Calculated properties

Compound & Symmetry & Case & Method & Remark & Result \\
\hline
gaseous AlOF & - & name: fluorooxoaluminium & ωB97M-V//ωB97X-D3(BJ) & - & contribution of oxygen 2p atomic orbitals to the molecular orbital that loses an electron on vertical ionization 88 %; contribution of aluminum 3p atomic orbitals to the molecular orbital that loses an electron on vertical ionization 9 %; rms radius of the orbital vacated by ionization without geometry relaxation 1.0 Å \\
bare W(110) & - & reaction MoCp2H2 → MoH(C5H5)2* + H* (MoCp2H2 = bis(cyclopentadienyl)dihydridomolybdenum) at a full inhibitor layer of bis(dimethylamino)dimethylsilane (bound by SiMe2(NMe2)2 → SiC4H12N* + C2H6N*; 1.3 per nm²), less one molecule per cell,, 1.48 nm² cell & r2SCAN+rVV10 & not checked against measurements & saddle-point energy relative to the isolated reactants -4.24 eV; ΔE‡ (from the adsorbed state) 0.43 eV; change in transition-state energy due to the inhibitor (inhibited − uninhibited, most favorable site on each) 0.82 eV; ΔE, separated reactants → adsorbed products -4.60 eV \\
polar orthorhombic (Pca21) HfO2 with Ce on 12.5% of the cation sites, with the dopants filling adjacent cation planes in turn, normal to the polar phase's c axis & - & stress-free, Hf28Ce4O64 cell, uniform polarization reversal with oxygen crossing the cation planes, through Pbcm & r2SCAN+rVV10 & not checked against measurements & activation barrier for ferroelectric switching 161.8 meV per formula unit; energy difference between the reversed and initial states at fixed dopant positions -0.1 meV per formula unit; c-axis spontaneous polarization, half the polarization change on switching 71.1 μC cm⁻² \\
interstitial H atom at the Σ5 (210)[001] symmetric tilt boundary of fluorite-structured NiSi2 & - & energetically preferred site, 1.30 nm² of boundary area per solute atom & DFT-r2SCAN & - & minimum H-Ni distance from the solute 1.61 Å; minimum H-Si distance from the solute 1.63 Å; net Bader charge of the H solute -0.55 e; Voronoi volume VV of solute H 11.1 Å^3 \\
monoclinic HfZrO4 & Pc, monoclinic & Al incorporated on the Hf sublattice, polar orthorhombic phase, Hf and Zr in alternate (001) planes, charge +1, spin 1, about C1 symmetry, nucleus: O with 1 Al at 1.88 Å and 2 Zr at 2.06 to 2.22 Å, 2.61 Å from the atom with the most spin & DFT-HSE06 & a lower, rearranged state exists & principal component of A(¹⁷O) with the smallest absolute value -0.28 MHz; ¹⁷O HFC principal value Aii (second largest in magnitude) -1.53 MHz; ¹⁷O principal hyperfine coupling constant (largest in magnitude) -15.0 MHz; core spin-polarisation contribution to A_iso(¹⁷O) 4.21 MHz \\
beta-WB & Cmcm & r2SCAN structure, axes c < a < b & r2SCAN + Boltzmann transport with a constant mean free path & not checked against measurements & [ρ(B) − ρ(0)]/ρ(0) (orbital, B ⊥ J, mean of three axes, Bλ = 100 T nm) 0.84 %; [ρ(B) − ρ(0)]/ρ(0) (orbital, B ⊥ J, mean of three axes, Bλ = 1000 T nm) 25 %; ordinary (orbital) longitudinal magnetoresistance averaged over three axes at a field–mean-free-path product of 100 T nm 0.46 %; ordinary (orbital) longitudinal magnetoresistance averaged over three axes at a field–mean-free-path product of 1000 T nm 15 % \\
a-SiO2 surface, OH coverage 4.1 nm⁻² & - & etch step (*O)2SiF2 + H2O(g) → (*O)SiF2(OH) + *OH (H2O breaking the Si-O back bond; once the site has reacted with 1 HF), initial Si site coordination: 2 F at 1.57/1.57 Å + 2 O at 1.61/1.61 Å, A_cell = 1.45 nm² & r2SCAN+rVV10 & one patch of a glass that a learned potential made; one site of one small amorphous model; the surface is metastable, as it has a lower form & silicon-oxygen distance in the transition-state geometry, for the bond that forms 1.74 Å; oxygen-hydrogen distance in the transition-state geometry, for the bond that forms 1.27 Å; O-H separation at the saddle point (bond broken in the reaction) 1.17 Å; Si-O separation at the saddle point (bond broken in the reaction) 1.91 Å; lower bound on the imaginary-mode wavenumber of the transition state 1048 cm⁻¹ \\
gas-phase dissociation SnEt3Cl⁻ → SnEt2Cl⁻ + C2H5 & - & - & ωB97M-V//ωB97X-D3(BJ) & not checked against measurements & ΔE of dissociation at 0 K 0.63 eV \\
hexagonal TiB2 & P6/mmm, hexagonal & glide by [0001] on the (11-20) slip plane, glide plane in the 1.51 Å interlayer gap & RPBE on r2SCAN geometries & not checked against measurements & unstable stacking energy, atoms relaxed laterally as well as along the fault normal 4221 mJ/m² \\
wurtzite ZnO alloyed with Cd at 41.7% of the cation sites & - & zero stress, one Zn28Cd20O48 special quasirandom structure (SQS) & DFT-r2SCAN & not checked against measurements; the gap is narrow, which makes responses unsure & static k value perpendicular to the c-axis at fixed strain 10.45; static dielectric constant along c at fixed strain 11.26 \\
free-standing (001) slab of polar orthorhombic (Pca21) ZrO2 with 6 cation layers & - & bulk polarization along c, both surfaces with 2 HF adsorbed apiece per 27 Å² cell, surface polarity assigned as cleaved & r2SCAN+rVV10 & not checked against measurements; the film left that phase as it relaxed, and what it became depends on the search & average M–F_2c bond length on the positive polar face 2.16 Å; average Bader charge of F_2c on the P+ surface -0.79 e; average M–O_3c bond length on the positive polar face 2.08 Å; average Bader charge of O_3c on the P+ surface -1.29 e; mean bond length ⟨d⟩ between OH and its 2 cation neighbours on the face with positive bound charge 2.16 Å; average net Bader charge of 2-fold cation-coordinated OH at the positive polar surface -0.65 e \\
alpha-Al2O3 & R-3c & C on Al's site, charge +1, C relaxed off the site, no free-carrier scattering, 1e20 defects/cm³, averaged over directions & PBEsol (partly with r2SCAN force constants) + T-matrix and Boltzmann transport & the same calculation in r2SCAN missed its lab check on dopants that give free carriers; the defect's scattering is probably a little low & lattice thermal conductivity (LTC) at T = 200 K 47.0 W/(m K); lattice thermal conductivity (LTC) at T = 400 K 20.7 W/(m K); lattice thermal conductivity (LTC) at T = 600 K 14.1 W/(m K) \\
the gas-phase reaction SbH2(SiH3) → SbH + SiH4 & - & - & ωB97M(2)//PBE0-D3(BJ) & not checked against measurements & enthalpy change of the reaction at 298 K 120.4 kJ/mol \\
gas-phase dissociation Hf(MeCp)(NMe2)2 → Hf(MeCp)(NMe2) + NMe2 & - & - & PBE0-D3(BJ)//ωB97X-D3(BJ) & not checked against measurements; a ground state's spin is unsure & BDE at 0 K 3.89 eV \\
Pb/1H-WSe2 monolayer with one upper-face Se monovacancy (one Pb atom, no substrate) & - & - & RPBE on r2SCAN+rVV10 geometries & not checked against measurements & through-sheet diffusion barrier from above, starting at the landing site 7.07 eV; Ea for penetration of the sheet from below, from the landing site 5.50 eV \\
C54 TiSi2(001) with one adsorbed Si atom per cell & - & 157 Å² surface cell, with a the shortest axis and c the longest & DFT-r2SCAN & the bare face reconstructs in this cell & mean silicon–silicon bond length between added atoms and the underlying surface 2.30 Å; mean interatomic distance of bonded Ti–Si pairs linking added atoms and substrate 2.85 Å \\
bare Cu(111) & - & N atom (bonded to 2 H and C, and to Cu of the surface; one of 2 alike) of intact adsorbed ethylenediamine, coverage 1.14 per nm² & r2SCAN+rVV10 & - & bond distance R(N–H) 1.02 Å; bond distance R(N–C) 1.47 Å; length of the N-Cu bond to the substrate 2.11 Å; vertical position with respect to the top non-H surface atom prior to adsorption 2.2 Å \\
Si(111) with a full layer of H, one on each top Si atom & - & etch step (*Si)3SiH + HBr(g) → (*Si)3SiBr + H2(g) (HBr replacing H), 1.15 nm² slab cell & RPBE//r2SCAN+rVV10 & r2SCAN+rVV10 missed its lab check on barriers & ΔE‡ relative to the adsorbed state 1.41 eV; ΔETS (relative to the separated reactants) 1.46 eV; transition-state energy relative to the adsorbed products 2.15 eV; effective barrier including desorption, defined as the largest rise from any state to a later state 1.46 eV \\
Co(PF2)* on Al/Co-terminated CoAl(110) & - & - & rev-vdW-DF2 & - & net QTAIM charge on the adsorbate -0.92 e; ΔΦ upon adsorption (1 adsorbate per 0.91 nm²) 0.01 eV; highest harmonic vibrational frequency of the adsorbate 751 cm⁻¹ \\
loss of one H atom from adsorbed CH3CH(CH3)OH to the Rh(111) surface, leaving CH3C(CH3)OH* and H*, at a CO precoverage of 9.9 per nm² & - & slab cell with a surface area of 1.01 nm² & harmonic transition-state theory on rev-vdW-DF2 & this method missed its lab check on clean surfaces' barriers; the barrier may be too low, as DFT didn't follow the whole path; any barrier to entering the layer is left out; may be too fast, as any rise to the separated fragments isn't counted & log10 γ (reaction probability per gas-phase collision with the surface, no blocking by the layer, 300 °C) -3.5 \\
interstitial Cl in amorphous In-Ga-Zn oxide (In:Ga:Zn = 5:1:3) & - & at a site where it rests at charge -1 as a chloride ion, with Cl bonded to Zn at 2.25 Å, In at 2.64 Å, Zn at 2.66 Å, Fermi level at the conduction band minimum, against ½Cl2 & HSE06 (relaxed in HSE06) & a learned potential made the glass; not checked against measurements; one site in one model & formation energy in charge state -1 0.20 eV \\
bcc Hg & - & relaxed using the r2SCAN functional & HSE06 + Boltzmann transport with a constant relaxation time & the same calculation in r2SCAN missed its lab check on Hall coefficients for a constant mean free path; the lattice has imaginary phonons at 295 K in one or more functionals & ordinary low-field Hall coefficient RH at 295 K (negative for electrons) -4.88 ×10⁻¹⁰ m³/C \\
gaseous Ag(CO)⁻ & - & singlet, in loosely held pieces, anion of: carbonylsilver & ωB97X-D3(BJ) & - & Ag Hirshfeld charge -0.89 e \\
Ge(100)-(2×1), with one H on each dimer atom & - & band of the antisymmetric deformation of CH3 bonded to N (4 modes per cell) at the reacting site after the step Ge-H* + SiMe3(NMe2) → Ge-NMe2* + SiHMe3, 1.3 nm² cell & r2SCAN+rVV10 & not checked against measurements; this method's intensities are noisy on Si and Ge, and weak ones by twofold or more; the product may have lower forms & IIR per cell (E ⊥ surface) 5.9 km/mol \\
interstitially incorporated C close to where the SiO2 film meets the 4H-SiC(1-100) substrate & - & in amorphous SiO2, 5.7 Å from interface 1, coordinated by 1 O and 1 Si in charge state +2 and by 1 O and 2 Si in charge state -2 & HISS & one site in one model; a metastable level in HSE06; includes a wider rearrangement of the stack; the same calculation in HSE06 missed its lab check & ε(+2/+1) − E_VBM, 4H-SiC 0.56 eV; ε(+1/0) − E_VBM, 4H-SiC 0.77 eV \\
InGaZnO4 (amorphous) & - & O atom (neighbours Ga at 1.86 Å (which has 4 O), Zn at 1.92 Å (4 O), In at 2.15 Å (5 O), Zn at 2.38 Å (5 O)), defect-free quenched configuration #7, spectral broadening 1 eV, measured ZnO peak used as the energy calibration standard & r2SCAN with a full core hole & such values missed their lab check; a learned potential made the glass & O K-edge absorption onset at a cross section of 0.25 Mb 532.35 eV; intensity-weighted mean energy of the O K-edge absorption (528–548 eV) 538.35 eV; energy position of peak 1 of 3 in the O K-edge X-ray absorption near-edge structure 535.0 eV; O K-edge absorption peak energy (2nd of 3 peaks) 537.3 eV; O K-edge XANES peak position (peak 3 of 3) 540.9 eV \\
hexagonal YRh3 & P63/mmc, hexagonal & relaxed using the r2SCAN functional & LAK & - & specific Sharvin conductance, (0001) plane 0.472 ×10¹⁵ S/m²; specific Sharvin conductance, (10-10) plane 0.595 ×10¹⁵ S/m²; specific Sharvin conductance, (11-20) plane 0.620 ×10¹⁵ S/m²; specific Sharvin conductance, (10-11) plane 0.597 ×10¹⁵ S/m² \\
orthorhombic Si2ON2 & Cmc21, orthorhombic & vanadium incorporated on the Si sublattice, using elemental reference phases for the atomic chemical potentials & DFT-HSE06 & a hybrid suits this metal reservoir poorly; not checked against measurements & defect formation energy E^f for a mid-gap Fermi level 1.40 eV; most stable charge state with the Fermi level at midgap 0.00 e; formation energy at the VBM for charge state +1 -0.22 eV; formation energy at the VBM for charge state 0 1.40 eV; formation energy at the VBM for charge state -1 4.71 eV; formation energy at the VBM for charge state -2 10.99 eV \\
gaseous SiMe(OMe)2 & - & name: dimethoxo(methyl)silicon & CCSD(T)//ωB97X-D3(BJ) & not checked against measurements & IE_v 7.39 eV; adiabatic ionisation energy 5.92 eV; EA_v 0.50 eV; adiabatic EA 1.18 eV; anion vertical detachment energy 1.92 eV \\
amorphous In-Ga-Zn-O (In:Ga:Zn = 2:1:2) & - & O atom (bonded to 1 In and 3 Zn; 2.78 Å from the defect) at interstitial H (charge -1; as a hydroxyl; nearest metals In at 2.6 Å, In at 2.6 Å, Zn at 2.7 Å, Zn at 2.8 Å and Zn at 3.0 Å) & DFT-r2SCAN & not checked against measurements; a learned potential made the glass; it may ionize in a larger cell; metals trap two of the electrons, and in HSE06 such forms are almost never as stable as charge +1; includes a lasting rearrangement of the glass; without the cell's charged background, about 0.2 eV higher per unit of positive charge; with the core hole its sign may differ & initial-state contribution to the O 1s binding energy shift from the average over O atoms in the defect-free film -0.33 eV; initial-state O 1s core-level binding energy shift relative to the same atom in the defect-free structure -0.33 eV \\
hexagonal Co & P63/mmc, hexagonal & brittle cleavage on a (0001) plane containing an interstitial hydrogen layer, H coverage 9.56 atoms nm⁻² or 1 per 2 primitive 1×1 cells, no net cell charge, cleavage through a 1.98 Å interlayer gap & r2SCAN+rVV10 on rescaled PBEsol geometries & - & E_seg per H atom (bulk → relaxed cleavage surface, negative values weaken cohesion) -0.64 eV; relative change in relaxed W_sep vs. the pure crystal -19.2 % \\
NaPd3H2 & Cmmm & r2SCAN structure, axes c < a < b & r2SCAN + spin-orbit coupling & - & (ρ₀λ)_a, constant mean free path 24.5 ×10⁻¹⁶ Ω m²; b-axis ρ₀λ figure of merit in the constant-mean-free-path approximation 18.6 ×10⁻¹⁶ Ω m²; ρ₀λ product along c (constant mean free path approximation) 10.4 ×10⁻¹⁶ Ω m²; ρλ product (constant mean free path, from the direction-averaged conductivity) 15.7 ×10⁻¹⁶ Ω m² \\